At the a collision-limit estimate on r²SCAN-D4//PBE0-D3(BJ) level, the gas-phase reaction MnCp(C2H4)(CO)2 → MnCp(CO)2 + C2H4 (remark: not checked against measurements; a ground state's spin is unsure) shows an upper-bound log10 k(p→∞) at 200 °C, with k in s⁻¹ of 4.0, an upper-bound log10 k(p→∞) at 300 °C, with k in s⁻¹ of 6.8 and an upper-bound log10 k(p→∞) at 400 °C, with k in s⁻¹ of 8.7. According to transition-state theory on r²SCAN+rVV10, AlCl3 adsorbed on a full inhibitor layer of butanethiol (bound by BuSH → C4H9S* + ½ H2; 5.7 per nm²), less one molecule per cell, on bare ruthenium(0001) (simulation cell cross-section 1.57 nm²) (remark: not checked against measurements; with estimated vibrations) has an Arrhenius activation energy of molecular desorption at 250 °C of 2.15 eV, a log10 of the prefactor of molecular desorption in s⁻¹ at 250 °C of 17.1, a base-10 logarithm of the rate constant for desorption of the intact molecule in s⁻¹ at 150 °C of -8.6, a base-10 logarithm of the rate constant for desorption of the intact molecule in s⁻¹ at 250 °C of -3.7 and a base-10 logarithm of the rate constant for desorption of the intact molecule in s⁻¹ at 350 °C of -0.3. According to r²SCAN-D4//ωB97X-D3(BJ), the gas-phase ion-pair formation e⁻ + MgMe(NH2) → Mg(NH2)⁺ + CH3⁻ + e⁻ (remark: not checked against measurements) has a thermochemical threshold at 0 K of 9.78 eV. According to DFT-r2SCAN, O at a Σ = 13 (510)[001] symmetric tilt GB in face-centred cubic Cu (most stable interstitial site, solute coverage of 1 atom per 0.98 nm²) (remark: this method missed its lab check) has an E_seg relative to an interstitial site in bulk Cu (negative if bound) of -1.34 eV. At the HSE06 on r²SCAN geometries level, an O atom (bonded to 1 In and 2 Zn; 3.75 Å from the defect) at interstitial H (charge -1; as a hydroxyl; nearest metals In at 2.5 Å, Zn at 2.5 Å, In at 2.6 Å, In at 2.6 Å and Zn at 2.7 Å) in a-InGaZnO (In:Ga:Zn = 2:1:1) (remark: such values missed their lab check; a learned potential made the glass; metals trap two of the electrons, and in HSE06 such forms are almost never as stable as charge +1) shows a ¹⁷O quadrupolar coupling constant C_Q of 4.15 MHz. At the transition-state theory on optB88-vdW//r²SCAN+rVV10 level, the reaction [C4H9O3P]H* + MoF6 → [C4H9O3P]MoF5* + HF at a full inhibitor layer of butylphosphonic acid (bound by BuPO3H2 + OH* → PC4H10O3* + H2O; 5.4 per nm²) on a-Al2O3 slab with 7.2 surface OH per nm² (cell footprint 1.11 nm², gas pressure set to 10 Pa) (remark: not checked against measurements; one patch of a glass that a learned potential made; the reference layer relaxed to a lower form; the slab has a lower form; with estimated vibrations) shows a log10 of the site-normalised net rate (s⁻¹) at 250 °C, parallel reactions not considered of -11.1, a log10 of the site-normalised net rate (s⁻¹) at 400 °C, parallel reactions not considered of -8.7 and a log10 of the site-normalised net rate (s⁻¹) at 550 °C, parallel reactions not considered of -7.1. At the DFT-r2SCAN level, an In atom (bonded to 5 O; to 6 O without the defect; 2.46 Å from the defect) at an O vacancy holding two H (charge +2; as one H on metal and a hydroxyl; the missing O was bonded to 1 In, 1 Ga and 2 Zn; nearest metals Ga at 1.8 Å, Zn at 2.1 Å, In at 2.5 Å, Zn at 2.9 Å and Zn at 3.5 Å) in a-InGaZnO (In:Ga:Zn = 4:2:3) (remark: not checked against measurements; a learned potential made the glass; without the cell's charged background, about 0.2 eV higher per unit of positive charge; with the core hole its sign may differ) shows an initial-state In 1s binding energy relative to the average for indium in the defect-free film of 0.09 eV and a change in the atom's initial-state In 1s binding energy on introducing the defect of 0.16 eV. At the r²SCAN + Landauer transport level, Ru at the Σ5 (210)[001] symmetric tilt grain boundary in fcc Rh (substituting for Rh, 6.19 solute atoms per nm²) (remark: this method missed its lab check on pure metals' clean boundaries; may not be converged) shows an additional specific resistance due to the solute of 0.126 fΩ m², an area-specific resistance of 0.435 fΩ m², an electron reflection coefficient R (mean) of 50.6 % and a G/A (Landauer) of 1.164 ×10¹⁵ S/m². According to DFT-PBEsol, tetragonal (P42/nmc) HfO2 with Lu on 3.12% of the cation sites and Ta on 3.12% of the cation sites (stress-free, one quasi-random Hf30LuTaO64 cell) (remark: not checked against measurements) has a shortest pseudocubic lattice parameter of 5.050 angstrom, an intermediate pseudocubic lattice constant of 5.052 angstrom and a length of the longest pseudocubic cell edge of 5.172 angstrom. According to ωB97M-V/SMD//B3LYP-D4, the oxidation of the Ge–Si bond in the SiGe cluster model GeH2(SiH3)-SiH3 by HO2⁻ in water (stepwise oxidation mechanism, 3 additional explicit waters, etchant concentration 1 mol/L) (remark: this method missed its lab check) has an electronic energy change on forming the reactant complex from the isolated reactants of -24.0 kJ/mol, an electronic energy of transition state 1 (silicon–oxygen bond formation) referenced to the infinitely separated reactants of -24.2 kJ/mol, an electronic energy of the intermediate relative to the separated reactants (with the bond whole) of -41.9 kJ/mol, an electronic energy of the second transition state relative to the separated reactants (Ge-O forms, Ge-Si breaks and O-O breaks) of -8.1 kJ/mol and a relative electronic energy of the product complex (separated reactants set to zero) of -473.4 kJ/mol. According to ωB97M-V//ωB97X-D3(BJ), gaseous PdOCl (name: chlorooxopalladium) has a weight of Pd-centered 4d orbitals in the relaxed anion's excess-electron orbital of 51 %, a weight of O-centered 2p orbitals in the relaxed anion's excess-electron orbital of 20 %, a weight of Pd-centered 5s orbitals in the relaxed anion's excess-electron orbital of 12 %, an added-electron orbital character not attributable to occupied free-atom shells (geometry-optimized anion) of 13 % and an RMS radius of the excess-electron orbital in the relaxed anion of 1.5 angstrom. At the r²SCAN+rVV10//PBE0-D3(BJ) level, the gas-phase reaction Ru(EtCp)2 → Ru(EtCp) + EtCp (remark: not checked against measurements) shows a ΔH_298K of reaction of 576.4 kJ/mol.